| compound | space group | case | functional | remark | result |
|---|---|---|---|---|---|
| SrRu$_{2}$GeAs | I4mm, tetragonal | under biaxial strain of +2% in the (001) plane | PBEsol+DMFT | - | largest long-lived d-shell local moment in the paramagnetic state 0.072 μ_B; max. d-shell μ$_{inst}$ 1.441 μ_B; quasiparticle mass renormalization 1.119 |
| A15 Mo$_{3}$Ge | Pm-3n, cubic | - | PBEsol+DMFT | - | largest long-lived d-shell local moment in the paramagnetic state 0.018 μ_B; max. d-shell μ$_{inst}$ 1.748 μ_B; quasiparticle mass renormalization 1.105 |
| Rh$_{3}$NiGa$_{2}$ | P-3m1, trigonal | shear strain of +0.75% between the [0001] and [11-20] directions | PBEsol+DMFT | - | largest long-lived d-shell local moment in the paramagnetic state 0.579 μ_B; max. d-shell μ$_{inst}$ 1.190 μ_B; quasiparticle mass renormalization 1.830 |
| MnPd | P4/mmm | - | PBEsol+DMFT | - | largest long-lived d-shell local moment in the paramagnetic state 3.844 μ_B; max. d-shell μ$_{inst}$ 3.945 μ_B |
| Ni$_{7}$Cu | Fm-3m, cubic | - | PBEsol+DMFT | - | largest long-lived d-shell local moment in the paramagnetic state 0.325 μ_B; max. d-shell μ$_{inst}$ 1.032 μ_B; quasiparticle mass renormalization 2.283 |
| MnCoNi4 | Pmm2 | at 20 GPa | PBEsol+DMFT | - | largest long-lived d-shell local moment in the paramagnetic state 2.866 μ_B; max. d-shell μ$_{inst}$ 3.217 μ_B |
| V$_{2}$GaN | R-3m, rhombohedral | - | PBEsol+DMFT | - | largest long-lived d-shell local moment in the paramagnetic state 0.306 μ_B; max. d-shell μ$_{inst}$ 1.850 μ_B; quasiparticle mass renormalization 1.378 |
| In5Ni | P4/mmm | - | PBEsol+DMFT | - | largest long-lived d-shell local moment in the paramagnetic state 0.053 μ_B; max. d-shell μ$_{inst}$ 0.933 μ_B; quasiparticle mass renormalization 1.097 |
| CuGeF$_{6}$ | P-1, triclinic | under biaxial strain of -1.5% in the (001) plane | PBEsol+DMFT | - | largest long-lived d-shell local moment in the paramagnetic state 0.972 μ_B; max. d-shell μ$_{inst}$ 0.988 μ_B |
| CoIn | Pm-3m | - | PBEsol+DMFT | - | largest long-lived d-shell local moment in the paramagnetic state 0.389 μ_B; max. d-shell μ$_{inst}$ 1.420 μ_B; quasiparticle mass renormalization 1.876 |
| SrMnAs | P4/nmm, tetragonal | - | PBEsol+DMFT | not the ground state | largest long-lived d-shell local moment in the paramagnetic state 3.039 μ_B; max. d-shell μ$_{inst}$ 3.311 μ_B |
| Ti2ReB2 | P4/mbm | - | PBEsol+DMFT | - | largest long-lived d-shell local moment in the paramagnetic state 0.064 μ_B; max. d-shell μ$_{inst}$ 1.545 μ_B; quasiparticle mass renormalization 1.053 |
| FeCo$_{2}$Sb | I4/mmm, tetragonal | under biaxial strain of -1.5% in the (001) plane | PBEsol+DMFT | - | largest long-lived d-shell local moment in the paramagnetic state 2.315 μ_B; max. d-shell μ$_{inst}$ 2.567 μ_B |
| NiTe | R-3m | - | PBEsol+DMFT | - | largest long-lived d-shell local moment in the paramagnetic state 0.070 μ_B; max. d-shell μ$_{inst}$ 1.008 μ_B; quasiparticle mass renormalization 1.322 |
| ThCr2Si2-type SrCo$_{2}$Si$_{2}$ | I4/mmm, tetragonal | - | PBEsol+DMFT | - | largest long-lived d-shell local moment in the paramagnetic state 0.107 μ_B; max. d-shell μ$_{inst}$ 1.353 μ_B; quasiparticle mass renormalization 1.211 |
| CdNiC$_{2}$O$_{6}$ | R-3, rhombohedral | under biaxial strain of -1% in the (0001) plane | PBEsol+DMFT | - | largest long-lived d-shell local moment in the paramagnetic state 1.873 μ_B; max. d-shell μ$_{inst}$ 1.907 μ_B |